Computed values

BeCs2HBr3 (Pnma) by HSE06+D3 → calculated least direct gap 6.31 eV, density 3.97 g/cm³
CsNaTe2 (I4/mcm) by r2SCAN+rVV10 → net magnetic moment 0.00 μB/atom
ScCuSe2 (P3m1) by r2SCAN+D4 → net magnetic moment 0.00 μB/atom
RhNiMg4 (I422) by r2SCAN → net magnetic moment 0.00 μB/atom
SrS (Pm-3m) by r2SCAN+rVV10 → density 4.14 g/cm³, energy above competing phases 282 meV/atom, cohesive energy 4.72 eV/atom; vs experiment: SrS (Fm-3m): cohesive energy 910 kJ/mol (heats of formation); SrS (NaCl type, Fm-3m): density 3.7 g/cm³
V2CaO5 (Cmcm) by r2SCAN+U+rVV10 → density 3.23 g/cm³, energy above competing phases 84 meV/atom
NiSrF6 (R-3m) by r2SCAN → formation energy -2.74 eV/atom
AlBi2I5 (P21/m) by r2SCAN+D4 → net magnetic moment 0.00 μB/atom
BiGdI6 (R-3) by r2SCAN+rVV10 → volume 46.0 Å³/atom
FeCoLaSrO6 (R3) by HSE06 → band gap by HSE06 0.91 eV
CuHS (P212121) by PBE → net magnetic moment 0.00 μB/atom
Cd3Sm (P63/mmc) by r2SCAN → density 8.45 g/cm³, energy above competing phases -3 meV/atom, states at Fermi level 0.50 per eV per atom